First-principles data

Crystal & Space group & Case & Method & Remark & Result & experimental value \\
\hline
Cs3AgMoWO8 & P3m1 & lattice fixed to that of Cs3NaMoWO8 & HSE06+BSE & - & electron–hole binding energy of the lowest direct excitonic state 1.974 eV; real part of the complex refractive index at 589 nm with excitonic effects 1.842 & - \\
KScTi2O6 & Imm2 & lattice fixed to that of KScHf2O6 & HSE06+BSE & - & electron–hole binding energy of the lowest direct excitonic state 0.687 eV; lowest optically allowed excitonic transition energy 3.333 eV; real part of the complex refractive index at 589 nm with excitonic effects 2.422 & - \\
ScAlO3 & P21/m & - & HSE06+BSE & - & electron–hole binding energy of the lowest direct excitonic state 1.330 eV; lowest optically allowed excitonic transition energy 5.690 eV; real part of the complex refractive index at 589 nm with excitonic effects 1.918 & - \\
SrMgC2O6 & R-3 & -2% biaxial strain in the (0001) plane & HSE06+BSE & - & electron–hole binding energy of the lowest direct excitonic state 3.231 eV; lowest optically allowed excitonic transition energy 5.679 eV; real part of the complex refractive index at 589 nm with excitonic effects 1.704 & - \\
AgCaAsS4 & I-4 & - & G0W0+BSE & - & electron–hole binding energy of the lowest direct excitonic state 0.587 eV; lowest optically allowed excitonic transition energy 2.918 eV; real part of the complex refractive index at 589 nm with excitonic effects 2.528 & - \\
Al2CN2O2 & P63/mmc & - & HSE06+BSE & - & electron–hole binding energy of the lowest direct excitonic state 1.614 eV; real part of the complex refractive index at 589 nm with excitonic effects 1.859 & - \\
cubic Cs2NaAlF6 & - & biaxial ε∥ = -2%, (001) plane & HSE06+BSE & - & electron–hole binding energy of the lowest direct excitonic state 1.338 eV; real part of the complex refractive index at 589 nm with excitonic effects 1.556 & - \\
SrHfNb2O8 & P-3m1 & - & HSE06+BSE & - & electron–hole binding energy of the lowest direct excitonic state 1.334 eV; lowest optically allowed excitonic transition energy 4.627 eV; real part of the complex refractive index at 589 nm with excitonic effects 1.977 & - \\
P2O3 & Fdd2 & - & HSE06+BSE & - & electron–hole binding energy of the lowest direct excitonic state 1.363 eV; lowest optically allowed excitonic transition energy 4.053 eV; real part of the complex refractive index at 589 nm with excitonic effects 1.886 & - \\
CsKSb2O4 & C2 & - & HSE06+BSE & - & electron–hole binding energy of the lowest direct excitonic state 0.949 eV & - \\
beta-Si3N4 & P63/m & -2% uniaxial deformation along [0001] & HSE06+BSE & - & electron–hole binding energy of the lowest direct excitonic state 0.498 eV; real part of the complex refractive index at 589 nm with excitonic effects 2.088 & unstrained Si3N4 (β, P63/m): refractive index = 2.05 (at 589 nm, least principal value); unstrained Si3N4 (γ (spinel type), Fd-3m): exciton binding energy = 0.6 eV \\
Ba2LaTaO6 & C2/m & -3% biaxial strain in the (001) plane & G0W0+BSE & doubtful & electron–hole binding energy of the lowest direct excitonic state 0.616 eV; real part of the complex refractive index at 589 nm with excitonic effects 2.160 & - \\